DFT results

formula & space group & case & theory & remark & defect formation energy [eV] \\
\hline
NbAlC & P4/nmm & neutral niobium-site vacancy, pure-element reservoirs, 48-atom supercell & PET-OMAD-S (machine-learned potential) & doubtful: the cell isn't fully relaxed & 4.5 \\
Mo$_{7}$RuN$_{8}$ & P3m1 & neutral molybdenum-site vacancy (site 1 of 3), pure-element reservoirs, 32-atom supercell & r2SCAN & - & 1.0 \\